Simulation summary

Calculations on MgCdSe$_2$ in I$\bar{4}$2d, #122 with DD-r2SCANH with spin-orbit coupling yield an excess of the smallest direct bandgap over the fundamental bandgap at the DD-r2SCANH level of 0.00 eV.

With r2SCANh, we obtain for barium hexatitanate in C2/m, #12 a calculated band gap of 4.17 eV.

With the Boltzmann equation for a metal (r2SCAN, scaled by Ziman's formula, with PBEsol's spin-orbit correction), we obtain for Sr2PtIn3 in Cm (spin-orbit: if heavy) an electrical resistivity due to phonon scattering at 77 K in the Ziman approximation, using r2SCAN with any correction for spin-orbit interaction of 7.46 μΩ·cm.

Calculations on AgCu$_2$AsTe$_4$ in I$\bar{4}$, #82 with DFT (r2SCAN) yield a magnetic moment of 0.00 μB per atom.

With DFT (r2SCAN), we obtain for fluorite cerium dioxide a lattice thermal conductivity along the most conductive direction at 300 K (BTE, r2SCAN) of 13.95 W/m·K.

Calculations on Dy$_2$Hg$_3$Sn$_3$ in Pmmm, #47 with DFT-PBEsol yield a resistivity of a square wire of width 8 nm at 300 K of 35.9 μΩ·cm.

Calculations on Pd$_3$S$_2$ in R32, #155 with DFT (r2SCAN) yield a V/N of 17.2 Å³ per atom.

With DFT (r2SCAN), we obtain for Y$_4$SeS$_5$ in C2/m, #12 a κ$_L$ along a at 300 K (BTE, r2SCAN) of 3.44 W/m·K, a lattice thermal conductivity along the b axis at 300 K (BTE, r2SCAN) of 6.61 W/m·K, a κ$_{ph}$ ∥ c (300 K, BTE, r2SCAN) of 1.97 W/m·K, a phonon mean free path at which the normalized cumulative κ$_L$ reaches 0.5 (BTE with r2SCAN, T = 300 K) of 23.8 nm, an average LTC at 300 K excluding isotope scattering, from r2SCAN Boltzmann transport calculations of 3.90 W/m·K and a four-phonon (4ph) share of scattering among the phonons responsible for heat transport at 300 K from the Peierls–Boltzmann equation in r2SCAN of 6.0 %.

With an optimally tuned hybrid (PBE-based, with a spin-orbit correction), we obtain for AuAsS in Pca2$_1$, #29 an excess of the minimum direct energy gap over E$_g$ as predicted by the optimally tuned hybrid of 0.26 eV.

With DFT (r2SCAN), we obtain for Sr2Au3Bi in Fmmm an E$_f$ of -0.79 eV/atom.

Calculations on RbBSe$_3$ in P2$_1$/c, #14 with DFT (r2SCAN) yield a magnetic moment of 0.00 μB per atom.

With DFT (r2SCAN), we obtain for V$_3$MoO$_6$ in R32, #155 (temperature: 300) (remark: without scattering by electrons or spins) a lattice thermal conductivity along the most conductive direction at 300 K (BTE, r2SCAN) of 16.26 W/m·K, an average LTC at 300 K excluding isotope scattering, from r2SCAN Boltzmann transport calculations of 11.56 W/m·K, a κ$_L$ along a at 300 K (BTE, r2SCAN) of 9.06 W/m·K, a lattice thermal conductivity along the b axis at 300 K (BTE, r2SCAN) of 9.06 W/m·K and a κ$_{ph}$ ∥ c (300 K, BTE, r2SCAN) of 16.26 W/m·K.

With hybrid DFT (HSE06), we obtain for CsCu$_2$TaSe$_4$ in Ama2, #40 a calculated band gap of 2.74 eV.

Calculations on NiGeO$_3$ (11$\bar{2}$6) in R3c, #161 with r2SCAN+U (remark: may be polar) yield a specific surface energy of 1.55 J m-2.

With DFT-PBEsol, we obtain for HgCd$_3$S$_4$ in Pmn2$_1$, #31 (temperature: 300) a maximum directional κ$_{lat}$ at T = 300 K from the phonon BTE with PBEsol force constants of 2.62 W/m·K, an average κ$_L$ at 300 K without isotope scattering (PBEsol, phonon BTE) of 2.50 W/m·K, a PBEsol-BTE ratio of four-phonon to total scattering for heat-transporting modes at T = 300 K of 32.2 %, a phonon mean free path at 50% cumulative lattice thermal conductivity at 300 K (BTE, PBEsol) of 43.1 nm, an a-axis lattice thermal conductivity at 300 K (BTE, PBEsol) of 2.44 W/m·K and a κ$_{ph}$,b (300 K, PBEsol BTE) of 2.33 W/m·K.

Calculations on YScO3 in P63cm (gap: HSE06, wavelength: 589, thickness: 500) with r2SCAN with independent particles and HSE06's gap yield a variation of the optical absorption onset with polarisation of 0.16 eV, an optical absorption coefficient α at 589 nm of 0.00 per μm, a theoretical maximum solar cell efficiency for a film 500 nm thick of 0.0 %, an ion-clamped dielectric constant within the independent-particle approximation (IPA) of 3.70 and an Abbe number (ν$_d$) of 43.3.

Calculations on ilmenite-type ZnMnO$_3$ with hybrid DFT (HSE06) yield a κ-weighted median phonon MFP (HSE06, BTE, 300 K) of 45.1 nm and a 4ph share of the total scattering rate of heat-carrying phonons at 300 K (HSE06 phonon BTE) of 13.9 %.

Calculations on Ba$_2$CaAs$_2$ (141) in Ibam, #72 with r2SCAN+rVV10 yield a specific surface energy of 0.69 J m-2.

Calculations on MnNiAl in P63/mmc with DFT (r2SCAN) yield a V/N of 12.9 Å³ per atom.

With anisotropic Eliashberg theory in r2SCAN, we obtain for ZnAl in R-3m a superconducting transition temperature from anisotropic Eliashberg theory in r2SCAN, including any correction for spin-orbit coupling of 0.5 K.

With DFT (r2SCAN), we obtain for BeGaAlTe$_4$ in I$\bar{4}$, #82 a κ$_L$ along a at 300 K (BTE, r2SCAN) of 8.28 W/m·K, a lattice thermal conductivity along the b axis at 300 K (BTE, r2SCAN) of 8.28 W/m·K, a κ$_{ph}$ ∥ c (300 K, BTE, r2SCAN) of 8.75 W/m·K, a phonon mean free path at which the normalized cumulative κ$_L$ reaches 0.5 (BTE with r2SCAN, T = 300 K) of 92.6 nm, an average LTC at 300 K excluding isotope scattering, from r2SCAN Boltzmann transport calculations of 8.96 W/m·K and a four-phonon (4ph) share of scattering among the phonons responsible for heat transport at 300 K from the Peierls–Boltzmann equation in r2SCAN of 7.6 %.

With DFT (r2SCAN), we obtain for Cu$_3$ScSe$_3$ (11$\bar{2}$6) in R$\bar{3}$, #148 a specific surface energy of 0.39 J m-2.

With DFT (r2SCAN), we obtain for Ti$_4$N (100) in C2/m, #12 a specific surface energy of 2.53 J m-2.

Calculations on PbCl2-type barium bromochloride in Pnma, #62 with PBEsol, with the gap widened to HSE06's yield an ε$_∞$ (scissor-corrected to the HSE06 gap) of 3.3 and a static dielectric constant ε$_0$ with a scissor correction to the HSE06 gap of 9.9.

With r2SCAN+U, we obtain for barium zinc pyrovanadate in P2$_1$/c, #14 a high-frequency dielectric constant of 3.72, a frequency of the lowest-lying optic mode at the zone centre of 30 cm-1, a frequency of the highest optical mode at the Γ point (LO–TO splitting included) of 991 cm-1, a lowest IR-active phonon frequency of 30 cm-1 and a static birefringence Δn(0) of 0.801.

Calculations on silver aluminium telluride in I$\bar{4}$2d, #122 with hybrid DFT (HSE06) yield a magnetic moment of 0.00 μB per atom.

Calculations on Cu$_2$HgGeTe$_3$S in Cm, #8 with r2SCAN+rVV10 yield a bulk modulus B of 59 GPa.

Calculations on IrVO$_5$ in C2/c, #15 (temperature: 300) with Boltzmann equation in PET-OMat, on a structure that the potential relaxed and DFT didn't yield a mode-averaged relative phonon linewidth ⟨Γ/ω⟩ (MLFF + BTE, 300 K) of 1.86 %, a relative weight of the Wigner coherence term in κ$_{lat}$ at 300 K (BTE with an ML interatomic potential) of 3.67 %, a 4-phonon scattering normalised by total scattering for heat-transporting modes at 300 K (phonon Boltzmann equation, MLFF) of 10.6 % and a κ-weighted median phonon MFP (MLIP, BTE, 300 K) of 35.9 nm.

With r2SCAN+rVV10, we obtain for Co$_3$InSn$_2$ (20$\bar{2}$1) in P6/mmm, #191 a work function Φ of 4.50 eV.

With hybrid DFT (HSE06), we obtain for Ag$_2$In$_2$TeS$_3$ in C2, #5 a calculated lowest direct bandgap of 1.30 eV.

With r2SCAN+U, we obtain for Ba$_6$Mo$_3$O$_{14}$ in P3, #143 (remark: without LO-TO splitting) a highest optical phonon frequency at Γ of 904 cm-1.

With hybrid DFT (HSE06), we obtain for thallium pyrovanadate in P$\bar{3}$m1, #164 an E$_f$ of -1.73 eV/atom.